Computed values

| Formula | Case | Theory | d_min(O_ads-Ge_surf) [Å] | Largest change in d(C–O) from the free to the adsorbed molecule [Å] | Largest change in d(O–H) from the free to the adsorbed molecule [Å] | Maximum change in C–C bond length upon adsorption [Å] |
|---|---|---|---|---|---|---|
| iPrOH adsorbed on bare Ge(100), with buckled dimers (p(2×2)) | molecular adsorption, coverage 0.78 nm⁻² | r2SCAN+rVV10 | 2.12 | 0.052 | 0.011 | -0.011 |